First-principles data

Q: What does r2SCAN give for Ba2PtNiS6 [Fm-3m]?
A: The density is 5.604 g/cm³, the mean distance to the nearest neighbour is 2.542 Å, the lattice constant a is 9.488 Å and the mean distance from the S site to its 2 nearest neighbours is 2.372 Å.

Task: estimate the PBEsol result for Y2InGa [P4/mmm].
Answer: density 6.357 g/cm³, mean distance to the nearest neighbour 3.105 Å, lattice constant a 3.482 Å, lattice constant c 7.808 Å and mean distance from the Y site to its 14 nearest neighbours 3.349 Å

Q: What does r2SCAN give for SrCoCuZn [R3m]?
A: The density is 5.504 g/cm³, the mean distance to the nearest neighbour is 2.600 Å, the lattice constant a is 4.241 Å, the lattice constant c is 16.01 Å and the mean distance from the Co site to its 6 nearest neighbours is 2.510 Å.

Q: What does HSE06 give for ZnSe [I4/m]?
A: The density is 4.343 g/cm³, the mean distance to the nearest neighbour is 2.429 Å, the lattice constant a is 10.45 Å, the lattice constant c is 4.044 Å and the mean distance from the Se site to its 4 nearest neighbours is 2.483 Å.
In the lab, ZnSe (zincblende, F-43m) shows a density of 5.27 g/cm³.

Task: estimate the r2SCAN result for Ta2GaC [R-3m].
Answer: density 12.82 g/cm³, mean distance to the nearest neighbour 2.336 Å, lattice constant a 3.122 Å and mean distance from the Ta site to its 3 nearest neighbours 2.167 Å
In experiments on Ta2GaC (P63/mmc), the density is 13.01 g/cm³ (X-ray diffraction).

Task: estimate the r2SCAN result for BaSrPt2Si2 [P-6m2].
Answer: density 7.602 g/cm³, mean distance to the nearest neighbour 2.740 Å, lattice constant a 4.148 Å, lattice constant c 39.36 Å and mean distance from the Pt site to its 3 nearest neighbours 2.395 Å

Q: What does PBEsol give for Cs2UI6 [P-3m1]?
A: The density is 5.233 g/cm³, the mean distance to the nearest neighbour is 3.212 Å, the lattice constant a is 8.240 Å, the lattice constant c is 6.828 Å and the mean distance from the I site to its first shell of neighbours is 2.972 Å.

Task: estimate the HSE06 result for YS2 [C2/m].
Answer: density 3.710 g/cm³, mean distance to the nearest neighbour 2.505 Å, lattice constant a 8.796 Å, lattice constant b 4.295 Å, lattice constant c 7.286 Å and β of the conventional cell 95.50 °
Measurements on YS2 (phase not stated) find a density of 4.25 g/cm³.